{"formula": "electron-induced dipolar dissociation of gaseous SbO2F into F⁻ and SbO2⁺", "xc": "r2SCAN-D4//ωB97X-D3(BJ)", "remark": "not checked against measurements; a ground state's spin is unsure", "thermodynamic energy threshold E_thr at 0 K [eV]": 10.41}
{"formula": "gas-phase DEA channel Ir(PF3)2 + e⁻ → Ir(PF3) + PF3⁻", "xc": "ωB97M-V//ωB97X-D3(BJ)", "remark": "not checked against measurements", "thermodynamic energy threshold E_thr at 0 K [eV]": 1.71}
{"formula": "gas-phase dissociative ionization e⁻ + 4-FC6H4NH2 → C6H6N⁺ (SMILES Nc1cc[c]cc1) + F + 2 e⁻", "case": "parent molecule: 4-fluoroaniline", "xc": "PBE0-D3(BJ)//ωB97X-D3(BJ)", "thermodynamic energy threshold E_thr at 0 K [eV]": 12.86}
{"formula": "gas-phase dissociative ionization e⁻ + InCl2(dmae) → InCl(dmae) + Cl⁺ + 2 e⁻", "case": "dmae: 2-dimethylaminoethoxo", "xc": "ωB97M-V//ωB97X-D3(BJ)", "remark": "not checked against measurements", "thermodynamic energy threshold E_thr at 0 K [eV]": 17.07}
{"formula": "the gas-phase ion-pair formation e⁻ + NH2OH → NH2⁺ + OH⁻ + e⁻", "case": "parent molecule: hydroxylamine", "xc": "r2SCAN-D4//ωB97X-D3(BJ)", "remark": "not checked against measurements", "thermodynamic energy threshold E_thr at 0 K [eV]": 11.90}
{"formula": "gas-phase Mg(NH2)⁺ production via e⁻ + Mg(NH2)2 → Mg(NH2)⁺ + NH2 + 2e⁻", "xc": "B2GP-PLYP-D3(BJ)//ωB97X-D3(BJ)", "remark": "not checked against measurements", "thermodynamic energy threshold E_thr at 0 K [eV]": 10.67}
{"formula": "the gas-phase ion-pair formation e⁻ + TiHCl3 → TiCl3⁺ + H⁻ + e⁻", "xc": "ωB97M-V//ωB97X-D3(BJ)", "remark": "not checked against measurements", "thermodynamic energy threshold E_thr at 0 K [eV]": 10.43}
{"formula": "gas-phase dissociative ionization e⁻ + HfCl(OMe)3 → HfCl(OMe)2 + OCH3⁺ (rearranged) + 2 e⁻", "xc": "PBE0-D3(BJ)//ωB97X-D3(BJ)", "remark": "not checked against measurements", "thermodynamic energy threshold E_thr at 0 K [eV]": 12.32}
{"formula": "gas-phase dissociative electron attachment e⁻ + SiCl(NMe2)2 → SiCl(NMe2)⁻ + NMe2", "xc": "ωB97M-V//ωB97X-D3(BJ)", "remark": "not checked against measurements", "thermodynamic energy threshold E_thr at 0 K [eV]": 1.66}
{"formula": "gas-phase dissociative ionization e⁻ + Ti(tBu)Cl3 → TiCl3⁺ + tBu + 2 e⁻", "xc": "PBE0-D3(BJ)//ωB97X-D3(BJ)", "remark": "not checked against measurements", "thermodynamic energy threshold E_thr at 0 K [eV]": 10.84}
{"formula": "gas-phase DI channel e⁻ + CoCl(CO)2 → 2e⁻ + Co(CO)2⁺ + Cl", "xc": "B2GP-PLYP-D3(BJ)//ωB97X-D3(BJ)", "remark": "not checked against measurements", "thermodynamic energy threshold E_thr at 0 K [eV]": 10.71}
{"formula": "gas-phase ion-pair formation e⁻ + TaF5(SMe2) → TaF4(SMe2)⁺ + F⁻ + e⁻", "xc": "PBE0-D3(BJ)//ωB97X-D3(BJ)", "remark": "not checked against measurements", "thermodynamic energy threshold E_thr at 0 K [eV]": 9.16}